Crystal; Space group; System; Theory; Remark; Result
HexSH adsorbed on bare Cu2O(111); -; molecular adsorption, coverage 0.81 nm⁻²; RPBE-D3//r²SCAN+rVV10; not checked against measurements; adsorption energy (negative if bound) -2.19 eV
atomic H adsorbed on Ru(10-15) precovered with 2.4 (EtCp) per nm²; -; 1.69 nm² cell; r²SCAN+rVV10//rev-vdW-DF2; the same calculation in rev-vdW-DF2 missed its lab check on clean surfaces; formation energy (against H2(g)) -0.62 eV
formation of PtH2Cl2(CO) from PtCl2(CO) and H2 by gas-phase oxidative addition; -; -; transition-state theory with Eckart tunneling on CCSD(T)//ωB97X-D3(BJ); "the same calculation in ωB97M-V missed its lab check on rates; overstated, as the saddle lies below the reactants; may be far slower at low pressure; its basis overbinds saddles with such heavy atoms, so the barrier is probably too low"; "log10 of the rate constant in cm³ molecule⁻¹ s⁻¹ (100 °C, high-pressure limit) -10.2; log10 of the rate constant in cm³ molecule⁻¹ s⁻¹ (200 °C, high-pressure limit) -10.4; log10 of the rate constant in cm³ molecule⁻¹ s⁻¹ (300 °C, high-pressure limit) -10.6; log10 of the rate constant in cm³ molecule⁻¹ s⁻¹ (400 °C, high-pressure limit) -10.7"
one V atom on free-standing monolayer 1H-MoS2 with one Mo vacancy; -; at its deepest site; r²SCAN+rVV10; -; "distance from the sheet's mid-plane 0.00 Å; Bader charge of V 1.48 e; Hirshfeld moment of V 0.40 μB; net spin moment 1 μB; shortest V-S distance 2.36 Å; shortest V-Mo distance 3.18 Å"
free-standing Hf0.5Zr0.5O2 slab (parent phase: monoclinic P21/c, orientation: (111), cation layers: 5); -; Hf/Zr alternating plane by plane, after adsorption of 3 H2O per side per 49 Å² cell; r²SCAN+rVV10; "not checked against measurements; sensitive to the arrangement of H"; "magnitude of the difference between its faces' vacuum levels 0.04 eV; change in ionisation energy from the bare film (from the bulk band edge, mean of both faces) -0.57 eV"
amorphous InGaZnO4; -; "Ga atom (bonded to 4 O; 2.83 Å from the defect) at interstitial H (charge -1; as H on metal; nearest metals Ga at 1.6 Å, Zn at 2.0 Å, Ga at 2.8 Å, In at 3.0 Å and Ga at 3.3 Å)"; DFT (r2SCAN); "such values missed their lab check; a learned potential made the glass; usually not the lowest form at this charge; includes a lasting rearrangement of the glass"; "quadrupole coupling C_Q of ⁷¹Ga -17.2 MHz; field-gradient asymmetry η 0.23"
one Nb atom on a perfect, vacancy-free 1T-ZrS2 ML sheet (freestanding); -; -; rev-vdW-DF2 on r²SCAN+rVV10 geometries; "the same calculation in r2SCAN+rVV10 missed its lab check; may not be converged"; "binding energy (at its deepest site, against the free atom, positive if bound) 5.78 eV; energy relative to the free atom (at the transition state for passing through) -3.56 eV"
Ru(acac)(CO)2 adsorbed on Al-terminated RuAl(100); -; acac: acetylacetonate; rev-vdW-DF2; -; "net Bader charge on the adsorbate -2.83 e; work function change on adsorption (one adsorbate per 1.61 nm²) 0.68 eV; highest harmonic wavenumber of the adsorbate 3078 cm-1"
aqueous [CuF3(H2O)]⁻; -; square planar, doublet; ωB97M-V/SMD//B3LYP-D4 with no outer waters; -; "lowest Wiberg bond order from Cu to F 0.23; highest Wiberg bond order from Cu to F 0.24; Wiberg bond order from Cu to water 0.15"
boron-doped 3C-SiC (F-43m) with [B_Si] = 4.5×10²⁰ cm⁻³ (0.926% of that sublattice); -; r2SCAN cell size and shape kept as before doping, periodically spaced neutral dopants, local point group -43m; DFT (r2SCAN); not checked against measurements; "mean nearest-neighbor distance of B 1.767 Å; displacement of B from the lattice site 0.00 Å; mean nearest-neighbor distance of the replaced atom in the undoped host 1.887 Å"
AlH(CH3)2I* dissociation into AlH(CH3)I* and CH3* on the Al/Sc-terminated Al3Sc(111) surface; -; -; rev-vdW-DF2; this method puts whole depositions too far uphill; reaction energy (each species adsorbed separately) -0.08 eV
methylated amorphous SiO2 with 2.8 Si-CH3/nm² and 1.4 OH/nm² (model of SiOCH); -; "reaction toluidine → C7H8N* + H* (by N-H scission, opening one of the surface's Si-O bonds; toluidine = p-toluidine), 1.45 nm² supercell"; ωB97M-V//r²SCAN+rVV10; "not checked against measurements; one patch of a glass that a learned potential made; the slab may have a lower form"; reaction energy (from the separated reactants to the adsorbed products) 0.34 eV
amorphous Ga-Zn oxide (Ga:Zn = 1:2); -; "Zn atom (bonded to 4 O; 3.48 Å from the defect) at an O vacancy (charge +2; the missing O was bonded to 2 Ga and 2 Zn; nearest metals Zn at 1.6 Å, Zn at 2.1 Å, Ga at 2.4 Å, Ga at 2.9 Å and Zn at 3.1 Å)"; DFT (r2SCAN); "not checked against measurements; a learned potential made the glass; includes a lasting rearrangement of the glass; without the cell's charged background, about 0.2 eV higher per unit of positive charge; with the core hole its sign may differ"; "initial-state Zn 1s binding-energy shift (relative to its element's mean in the defect-free film) 0.34 eV; initial-state Zn 1s binding-energy shift (relative to the same atom without the defect) 0.20 eV"
hydroxylated (-111) surface of monoclinic HfO2 with 2.3 terminal and 2.3 bridging OH groups per nm²; -; "surface Hf atom (bonded to 6 O, and to F of the adsorbate; 1.5 Å below the adsorbate-free surface's top heavy atom; one of 2 alike) beside reacted F2 (split into 2 × F (on Hf)), surface concentration Γ = 0.76 nm⁻²"; r²SCAN ΔSCF on r²SCAN+rVV10 geometries; "its lab check passed, but had no case like this; its calibration, in a metal, may not carry over; other products may be lower; less sure for a transition metal in a compound"; core-level Hf 4f7/2 binding energy (from the vacuum level of the adsorbate-free surface, calibrated to one measured line) 21.43 eV
the aqueous reaction H2O + InCl2(SbH2)(H2O) → InCl2(OH)(H2O) + SbH3; -; undissociated molecules at 1 mol/L in pure water, no explicit solvent; ωB97M-V/C-PCM//B3LYP-D4; checked against only a few measurements; Gibbs energy of reaction at 25 °C 66.0 kJ/mol
WSi2; I4/mmm, No. 139; Si vacancy hopping, self-diffusion, chemical potentials bounded by the elemental phases or spontaneous vacancy formation, competing compounds not considered; RPBE on r²SCAN geometries; "the same calculation in r2SCAN missed its lab check; may not be converged with the cell's size; diffusion in real samples may be far faster"; "activation energy of diffusion with equilibrium vacancies (W-rich) 1.97 eV; activation energy of diffusion with equilibrium vacancies (Si-rich) 2.43 eV"
Si; Fd-3m, No. 227; interstitial He at the coherent twin boundary on (111), net charge 0 e; HSE06 on r²SCAN geometries (VASP); not checked against measurements; segregation energy (on the lowest site in the fault, negative if bound) -0.329 eV
wurtzite GaN with La on 41.7% of the cation sites; -; stress-free, one quasi-random Ga28La20N48 cell; DFT (LDA); not checked against measurements; "static permittivity perpendicular to c (at fixed strain) 21.16; static permittivity along c (at fixed strain) 23.45"
anion dissociation (WO2(NH2)⁻ → WO(NH2)⁻ + O, gas phase); -; -; ωB97M-V//ωB97X-D3(BJ); "not checked against measurements; a ground state's spin is unsure"; dissociation energy at 0 K 7.94 eV
W(CO)6 adsorbate on a bare germanium (100) substrate, p(2×2) buckled-dimer surface; -; coverage 0.78 per nm², reacted: split into WC5O5 (on Ge) and CO (on Ge), 1 W-C bond opened; RPBE-D3//r²SCAN+rVV10; "the same calculation in r2SCAN+rVV10 missed its lab check; other products may be lower"; reactive adsorption energy from the gas (negative if exothermic) -0.74 eV
Cl-substituted anatase TiO2(101), with 2.6 O/nm² of the initially bare surface replaced by 2 Cl per O; -; 1.16 nm² surface cell; r²SCAN+rVV10; -; shift of the vacuum level from the unmodified surface (against the potential deep in the slab) 0.97 eV
bare Co(0001); -; "surface Co atom (bonded to 9 Co, and to Si of the adsorbate; 0.1 Å below the adsorbate-free surface's top heavy atom) beside reacted SiCl4 (split into Cl2Si (on Co) and 2 × Cl (on Co)), coverage 1.19 per nm²"; RPBE ΔSCF on r²SCAN+rVV10 geometries; "its lab check passed, but had no case like this; its calibration, in a metal, may not carry over; other products may be lower; about the mean of a spin-split line"; core-level Co 2p3/2 binding energy (from the Fermi level, calibrated to one measured line) 778.32 eV
protonation of adsorbed acac by CH3OH* to form Hacac* and CH3O* on Mo(321); -; Hacac: acetylacetone (enol), acac: acetylacetonate; harmonic transition-state theory on optB88-vdW//rev-vdW-DF2; the same calculation in rev-vdW-DF2 missed its lab check on barriers; "log10 of the forward rate constant in s⁻¹ (200 °C, per site at unit coverages) 9.2; log10 of the forward rate constant in s⁻¹ (300 °C, per site at unit coverages) 9.8; log10 of the forward rate constant in s⁻¹ (400 °C, per site at unit coverages) 10.2; log10 of the backward rate constant in s⁻¹ (300 °C, per site at unit coverages) 4.9"
amorphous ternary oxide containing gallium and zinc in a mole ratio of 1 to 1; -; "Ga atom (bonded to 5 O; 3.27 Å from the defect) at an O vacancy (charge 0; the missing O was bonded to 3 Ga; nearest metals Ga at 1.5 Å, Ga at 1.7 Å, Ga at 2.7 Å, Zn at 3.1 Å and Zn at 3.2 Å)"; HSE06 on r²SCAN geometries; "such values missed their lab check; a learned potential made the glass"; quadrupole coupling C_Q of ⁷¹Ga -20.2 MHz